First-principles data

Formula	Symmetry	Functional	Result
ZrAuGe2	P4/nmm	DFT-r2SCAN	Zr 4d partial density of states at the Fermi level per eV per Zr atom 0.72; Au 5d partial density of states at the Fermi level per eV per Au atom 0.14; Ge 4s partial density of states at the Fermi level per eV per Ge atom 0.023; Ge 4p partial density of states at the Fermi level per eV per Ge atom 0.27
Y₄RuIr intermetallic	P2₁/c, no. 14	DFT-r2SCAN	Y 4d partial density of states at the Fermi level per eV per Y atom 0.46; Ru 4d partial density of states at the Fermi level per eV per Ru atom 0.19; Ir 5d partial density of states at the Fermi level per eV per Ir atom 0.11
Cu4Au4Ga	I4/mmm	DFT-r2SCAN	Cu 3d partial density of states at the Fermi level per eV per Cu atom 0.11; Au 5d partial density of states at the Fermi level per eV per Au atom 0.089; Ga 4s partial density of states at the Fermi level per eV per Ga atom 0.15; Ga 4p partial density of states at the Fermi level per eV per Ga atom 0.43
scandium iron germanide Sc₂Fe₃Ge	P6₃/mmc, no. 194	DFT-r2SCAN	Sc 3d partial density of states at the Fermi level per eV per Sc atom 0.091; Fe 3d partial density of states at the Fermi level per eV per Fe atom 0.21; Ge 4s partial density of states at the Fermi level per eV per Ge atom 0.009; Ge 4p partial density of states at the Fermi level per eV per Ge atom 0.061
La₅Co intermetallic	C2/m, no. 12	DFT-r2SCAN	La 5d partial density of states at the Fermi level per eV per La atom 0.84; La 4f partial density of states at the Fermi level per eV per La atom 0.094; Co 3d partial density of states at the Fermi level per eV per Co atom 0.60
Ca4PtZn3	Pmm2	DFT-r2SCAN	Ca 3d partial density of states at the Fermi level per eV per Ca atom 0.61; Pt 5d partial density of states at the Fermi level per eV per Pt atom 0.14; Zn 3d partial density of states at the Fermi level per eV per Zn atom 0.007
Sc₂Zn₅Ga intermetallic	Cmcm, no. 63	DFT-r2SCAN	Sc 3d partial density of states at the Fermi level per eV per Sc atom 1.04; Zn 3d partial density of states at the Fermi level per eV per Zn atom 0.011; Ga 4s partial density of states at the Fermi level per eV per Ga atom 0.011; Ga 4p partial density of states at the Fermi level per eV per Ga atom 0.48
TlGaGeTe₃	Cmcm, no. 63	r²SCAN+rVV10	Tl 6s partial density of states at the Fermi level per eV per Tl atom 0.00; Tl 6p partial density of states at the Fermi level per eV per Tl atom 0.001; Ga 4s partial density of states at the Fermi level per eV per Ga atom 0.007; Ga 4p partial density of states at the Fermi level per eV per Ga atom 0.004; Ge 4s partial density of states at the Fermi level per eV per Ge atom 0.014; Ge 4p partial density of states at the Fermi level per eV per Ge atom 0.010
yttrium iron carbide YFeC₂	Cc, no. 9	DFT-r2SCAN	Y 4d partial density of states at the Fermi level per eV per Y atom 0.074; Fe 3d partial density of states at the Fermi level per eV per Fe atom 0.27; C 2p partial density of states at the Fermi level per eV per C atom 0.035
lanthanum iridium silver germanide La₂Ir₃AgGe₄	P4̄m2, no. 115	DFT-r2SCAN	La 5d partial density of states at the Fermi level per eV per La atom 0.59; La 4f partial density of states at the Fermi level per eV per La atom 0.068; Ir 5d partial density of states at the Fermi level per eV per Ir atom 0.48; Ag 4d partial density of states at the Fermi level per eV per Ag atom 0.083; Ge 4s partial density of states at the Fermi level per eV per Ge atom 0.021; Ge 4p partial density of states at the Fermi level per eV per Ge atom 0.36
V6Mn5Ni	Immm	DFT-r2SCAN	V 3d partial density of states at the Fermi level per eV per V atom 0.53; Mn 3d partial density of states at the Fermi level per eV per Mn atom 0.44; Ni 3d partial density of states at the Fermi level per eV per Ni atom 0.65
Sr₈Rh₃Ag₂ intermetallic	Cmmm, no. 65	DFT-r2SCAN	Sr 4d partial density of states at the Fermi level per eV per Sr atom 0.38; Rh 4d partial density of states at the Fermi level per eV per Rh atom 0.29; Ag 4d partial density of states at the Fermi level per eV per Ag atom 0.009
Cr₃Pd₁₂Ag intermetallic	P4/mmm, no. 123	DFT-r2SCAN	Cr 3d partial density of states at the Fermi level per eV per Cr atom 1.75; Pd 4d partial density of states at the Fermi level per eV per Pd atom 1.24; Ag 4d partial density of states at the Fermi level per eV per Ag atom 0.14
Ca₂LaAl₉ intermetallic	R3̄m, no. 166	DFT-r2SCAN	Ca 3d partial density of states at the Fermi level per eV per Ca atom 0.34; La 5d partial density of states at the Fermi level per eV per La atom 0.93; La 4f partial density of states at the Fermi level per eV per La atom 0.16; Al 3p partial density of states at the Fermi level per eV per Al atom 0.31
YPd₂Cu intermetallic	I4/mmm, no. 139	DFT-r2SCAN	Y 4d partial density of states at the Fermi level per eV per Y atom 0.46; Pd 4d partial density of states at the Fermi level per eV per Pd atom 0.071; Cu 3d partial density of states at the Fermi level per eV per Cu atom 0.048
lanthanum ruthenium phosphide LaRu₄P₃	P4/mmm, no. 123	DFT-r2SCAN	La 5d partial density of states at the Fermi level per eV per La atom 0.35; La 4f partial density of states at the Fermi level per eV per La atom 0.13; Ru 4d partial density of states at the Fermi level per eV per Ru atom 0.78; P 3p partial density of states at the Fermi level per eV per P atom 0.16
Sc₂Zr₃Al₃ intermetallic	Pm, no. 6	DFT-r2SCAN	Sc 3d partial density of states at the Fermi level per eV per Sc atom 0.70; Zr 4d partial density of states at the Fermi level per eV per Zr atom 0.78; Al 3p partial density of states at the Fermi level per eV per Al atom 0.24
TiGaAl	Cmcm	DFT-r2SCAN	Ti 3d partial density of states at the Fermi level per eV per Ti atom 1.15; Ga 4s partial density of states at the Fermi level per eV per Ga atom 0.034; Ga 4p partial density of states at the Fermi level per eV per Ga atom 0.22; Al 3p partial density of states at the Fermi level per eV per Al atom 0.20
lanthanum zinc oxide La₃ZnO	Imma, no. 74	r²SCAN+rVV10	La 5d partial density of states at the Fermi level per eV per La atom 0.81; La 4f partial density of states at the Fermi level per eV per La atom 0.095; Zn 3d partial density of states at the Fermi level per eV per Zn atom 0.012; O 2p partial density of states at the Fermi level per eV per O atom 0.039
SrPdBi	I41md	r²SCAN+rVV10	Sr 4d partial density of states at the Fermi level per eV per Sr atom 0.20; Pd 4d partial density of states at the Fermi level per eV per Pd atom 0.27; Bi 6s partial density of states at the Fermi level per eV per Bi atom 0.015; Bi 6p partial density of states at the Fermi level per eV per Bi atom 0.55
Sr₂Pd₄In₃Bi intermetallic	P4̄m2, no. 115	DFT-r2SCAN	Sr 4d partial density of states at the Fermi level per eV per Sr atom 0.33; Pd 4d partial density of states at the Fermi level per eV per Pd atom 0.19; In 5s partial density of states at the Fermi level per eV per In atom 0.076; In 5p partial density of states at the Fermi level per eV per In atom 0.49; Bi 6s partial density of states at the Fermi level per eV per Bi atom 0.042; Bi 6p partial density of states at the Fermi level per eV per Bi atom 0.39
Rh₃AuGa₂ intermetallic	P4/mmm, no. 123	DFT-r2SCAN	Rh 4d partial density of states at the Fermi level per eV per Rh atom 0.74; Au 5d partial density of states at the Fermi level per eV per Au atom 0.21; Ga 4s partial density of states at the Fermi level per eV per Ga atom 0.014; Ga 4p partial density of states at the Fermi level per eV per Ga atom 0.10
silver technetium chloride Ag₆TcCl₁₂	R3̄, no. 148	r²SCAN+rVV10	Ag 4d partial density of states at the Fermi level per eV per Ag atom 0.34; Tc 4d partial density of states at the Fermi level per eV per Tc atom 0.20; Cl 3p partial density of states at the Fermi level per eV per Cl atom 0.23
Ba₂PdAuIn₄ intermetallic	Amm2, no. 38	DFT-r2SCAN	Ba 5d partial density of states at the Fermi level per eV per Ba atom 0.52; Pd 4d partial density of states at the Fermi level per eV per Pd atom 0.20; Au 5d partial density of states at the Fermi level per eV per Au atom 0.088; In 5s partial density of states at the Fermi level per eV per In atom 0.076; In 5p partial density of states at the Fermi level per eV per In atom 0.54
calcium cobalt iridium arsenide CaCoIrAs₂	I4̄m2, no. 119	DFT-r2SCAN	Ca 3d partial density of states at the Fermi level per eV per Ca atom 0.27; Co 3d partial density of states at the Fermi level per eV per Co atom 0.50; Ir 5d partial density of states at the Fermi level per eV per Ir atom 0.34; As 4s partial density of states at the Fermi level per eV per As atom 0.025; As 4p partial density of states at the Fermi level per eV per As atom 0.21
RhPt3	I4/mmm	DFT-r2SCAN	Rh 4d partial density of states at the Fermi level per eV per Rh atom 1.50; Pt 5d partial density of states at the Fermi level per eV per Pt atom 1.12
NiIr3Si2	P-4m2	DFT-r2SCAN	Ni 3d partial density of states at the Fermi level per eV per Ni atom 0.43; Ir 5d partial density of states at the Fermi level per eV per Ir atom 0.66; Si 3p partial density of states at the Fermi level per eV per Si atom 0.17
BaPdIn₄ intermetallic	Cmcm, no. 63	DFT-r2SCAN	Ba 5d partial density of states at the Fermi level per eV per Ba atom 0.41; Pd 4d partial density of states at the Fermi level per eV per Pd atom 0.17; In 5s partial density of states at the Fermi level per eV per In atom 0.071; In 5p partial density of states at the Fermi level per eV per In atom 0.33
V3MnRu4	Pmmm	DFT-r2SCAN	V 3d partial density of states at the Fermi level per eV per V atom 1.16; Mn 3d partial density of states at the Fermi level per eV per Mn atom 0.23; Ru 4d partial density of states at the Fermi level per eV per Ru atom 0.34
ScPd₂Au₈ intermetallic	C2/m, no. 12	DFT-r2SCAN	Sc 3d partial density of states at the Fermi level per eV per Sc atom 0.76; Pd 4d partial density of states at the Fermi level per eV per Pd atom 0.47; Au 5d partial density of states at the Fermi level per eV per Au atom 0.097
BaScGa₂ intermetallic	P4/mmm, no. 123	DFT-r2SCAN	Ba 5d partial density of states at the Fermi level per eV per Ba atom 0.64; Sc 3d partial density of states at the Fermi level per eV per Sc atom 0.90; Ga 4s partial density of states at the Fermi level per eV per Ga atom 0.065; Ga 4p partial density of states at the Fermi level per eV per Ga atom 0.46
ordered FeGe₀.₅Si₀.₅	P4/mmm, no. 123	DFT-r2SCAN	Fe 3d partial density of states at the Fermi level per eV per Fe atom 0.13; Ge 4s partial density of states at the Fermi level per eV per Ge atom 0.049; Ge 4p partial density of states at the Fermi level per eV per Ge atom 0.032; Si 3p partial density of states at the Fermi level per eV per Si atom 0.027